Computed values

## Ba3As2P (No. 189)
r2SCAN+D3(BJ) results
m_h* (harmonic average over directions): 0.757 m_0

## RbK4F5 (C2/m)
hybrid DFT (HSE06) results
average volume per atom: 20.1 Å³/atom